Simulation summary

DFT-PBEsol predicts that LaCu2AsP (I4mm) has a resistivity times mean free path, ρλ (in the basal plane) of 24.90 10⁻¹⁶ Ω m², a resistivity times mean free path, ρλ (along c) of 10.80 10⁻¹⁶ Ω m², a Poisson's ratio (Hill average) of 0.309, a longitudinal speed of sound in a polycrystal of 4.824 km/s, a transverse speed of sound in a polycrystal of 2.537 km/s and an elastic Debye temperature of 327.4 K. DFT-r2SCAN predicts that WMoPt2 (I4/mmm) has a resistivity times mean free path, ρλ (in the basal plane) of 9.472 10⁻¹⁶ Ω m², a resistivity times mean free path, ρλ (along c) of 9.682 10⁻¹⁶ Ω m² and an energy relative to the Pmm2 structure of 71.92 meV/atom. mBEEF gives ZrTaC (R3m) a resistivity times mean free path, ρλ (in the basal plane) of 12.80 10⁻¹⁶ Ω m² and a resistivity times mean free path, ρλ (along c) of 8.289 10⁻¹⁶ Ω m². DFT-r2SCAN gives TaAl (I4₁/amd) a resistivity times mean free path, ρλ (in the basal plane) of 16.16 10⁻¹⁶ Ω m² and a resistivity times mean free path, ρλ (along c) of 6.997 10⁻¹⁶ Ω m². DFT (LDA) gives rock-salt LaO (+1.5% equibiaxial strain in (001)) a resistivity times mean free path, ρλ (in the basal plane) of 8.951 10⁻¹⁶ Ω m² and a resistivity times mean free path, ρλ (along c) of 8.612 10⁻¹⁶ Ω m². DFT-PBEsol predicts that CaNiSn₃ (I4mm) has a resistivity times mean free path, ρλ (in the basal plane) of 19.04 10⁻¹⁶ Ω m², a resistivity times mean free path, ρλ (along c) of 22.04 10⁻¹⁶ Ω m², a Poisson's ratio (Hill average) of 0.389, a longitudinal speed of sound in a polycrystal of 3.713 km/s, a transverse speed of sound in a polycrystal of 1.584 km/s and an elastic Debye temperature of 186.7 K. DFT-r2SCAN predicts that PdAuIn2 (P-3m1) has a resistivity times mean free path, ρλ (in the basal plane) of 8.331 10⁻¹⁶ Ω m² and a resistivity times mean free path, ρλ (along c) of 17.06 10⁻¹⁶ Ω m². DFT (LDA) predicts that Ag (Fm-3m) (+3% biaxial strain in the (111) plane, other dimensions held) has a resistivity times mean free path, ρλ (in the basal plane) of 8.920 10⁻¹⁶ Ω m² and a resistivity times mean free path, ρλ (along c) of 8.681 10⁻¹⁶ Ω m². r²SCAN+rVV10 predicts that WIr (P4/mmm) has a resistivity times mean free path, ρλ (in the basal plane) of 7.524 10⁻¹⁶ Ω m² and a resistivity times mean free path, ρλ (along c) of 10.11 10⁻¹⁶ Ω m². PBEsol+D3(BJ) gives In (I4/mmm) (uniaxially strained by +1% along [001]) a resistivity times mean free path, ρλ (in the basal plane) of 7.186 10⁻¹⁶ Ω m² and a resistivity times mean free path, ρλ (along c) of 6.525 10⁻¹⁶ Ω m². DFT-PBEsol predicts that TaTi₃ (I4/mmm) (using the TaAl₃ cell parameters) has a resistivity times mean free path, ρλ (in the basal plane) of 7.215 10⁻¹⁶ Ω m² and a resistivity times mean free path, ρλ (along c) of 5.106 10⁻¹⁶ Ω m². DFT-PBEsol gives NiCuZnAl (P4mm) (using the PdCuZnAl cell parameters) a resistivity times mean free path, ρλ (in the basal plane) of 8.069 10⁻¹⁶ Ω m² and a resistivity times mean free path, ρλ (along c) of 8.545 10⁻¹⁶ Ω m². DFT-PBEsol predicts that NbWAl (I4mm) (using the VWAl cell parameters) has a resistivity times mean free path, ρλ (in the basal plane) of 13.93 10⁻¹⁶ Ω m² and a resistivity times mean free path, ρλ (along c) of 10.61 10⁻¹⁶ Ω m². DFT-r2SCAN gives BaAsSi (P6̄m2) a resistivity times mean free path, ρλ (in the basal plane) of 13.36 10⁻¹⁶ Ω m² and a resistivity times mean free path, ρλ (along c) of 38.73 10⁻¹⁶ Ω m². DFT-PBEsol gives Ta4CuGa (I422) a resistivity times mean free path, ρλ (in the basal plane) of 21.33 10⁻¹⁶ Ω m², a resistivity times mean free path, ρλ (along c) of 11.79 10⁻¹⁶ Ω m², a Poisson's ratio (Hill average) of 0.276, a longitudinal speed of sound in a polycrystal of 4.932 km/s, a transverse speed of sound in a polycrystal of 2.744 km/s and an elastic Debye temperature of 360.4 K. DFT-r2SCAN predicts that Ti₃Ru (P4/mmm) has a resistivity times mean free path, ρλ (in the basal plane) of 7.450 10⁻¹⁶ Ω m² and a resistivity times mean free path, ρλ (along c) of 12.21 10⁻¹⁶ Ω m². DFT-r2SCAN gives Rh (P6₃/mmc) (-1% equibiaxial strain in (0001)) a resistivity times mean free path, ρλ (in the basal plane) of 4.295 10⁻¹⁶ Ω m², a resistivity times mean free path, ρλ (along c) of 3.332 10⁻¹⁶ Ω m², an energy relative to the unstrained cell of 4.812 meV/atom and a mean in-plane stress, positive in tension of -6.095 GPa. DFT-r2SCAN gives CoCuAl (I4mm) a resistivity times mean free path, ρλ (in the basal plane) of 12.22 10⁻¹⁶ Ω m² and a resistivity times mean free path, ρλ (along c) of 10.58 10⁻¹⁶ Ω m². DFT-r2SCAN predicts that Ta3Si (I4/mmm) (on the lattice of Zr3Si) has a resistivity times mean free path, ρλ (in the basal plane) of 10.16 10⁻¹⁶ Ω m² and a resistivity times mean free path, ρλ (along c) of 12.40 10⁻¹⁶ Ω m². DFT-PBEsol gives rock-salt HfN (Fm3̄m) (uniaxially strained by +0.8% along [111]) a resistivity times mean free path, ρλ (in the basal plane) of 6.601 10⁻¹⁶ Ω m², a resistivity times mean free path, ρλ (along c) of 6.356 10⁻¹⁶ Ω m², an energy relative to the unstrained cell of 0.671 meV/atom and a uniaxial stress, positive in tension of 2.418 GPa. DFT-r2SCAN predicts that Ru (R3̄m) has a resistivity times mean free path, ρλ (in the basal plane) of 4.622 10⁻¹⁶ Ω m² and a resistivity times mean free path, ρλ (along c) of 8.785 10⁻¹⁶ Ω m². DFT-r2SCAN gives BaPdAgZn (R3m) a resistivity times mean free path, ρλ (in the basal plane) of 15.45 10⁻¹⁶ Ω m² and a resistivity times mean free path, ρλ (along c) of 43.64 10⁻¹⁶ Ω m². DFT-r2SCAN gives YZrC2 (P4/mmm) (on the lattice of YZrN2) a resistivity times mean free path, ρλ (in the basal plane) of 9.322 10⁻¹⁶ Ω m² and a resistivity times mean free path, ρλ (along c) of 9.398 10⁻¹⁶ Ω m². DFT-PBEsol predicts that CaY₂SbN (P4/mmm) has a resistivity times mean free path, ρλ (in the basal plane) of 12.99 10⁻¹⁶ Ω m², a resistivity times mean free path, ρλ (along c) of 12.97 10⁻¹⁶ Ω m², a Poisson's ratio (Hill average) of 0.248, a longitudinal speed of sound in a polycrystal of 5.268 km/s, a transverse speed of sound in a polycrystal of 3.050 km/s and an elastic Debye temperature of 363.3 K.